Calculated properties

cubic Ga4SbAs3 in P-43m, no. 215 / WC / energy of mixing from GaSb and GaAs in the F-43m structure 22.41 meV/atom
CuAu-I-type Ga2SbAs / DFT (LDA) (remark: doubtful: it includes the strain energy of another functional's geometry) / energy of mixing from GaSb and GaAs in the F-43m structure 28.91 meV/atom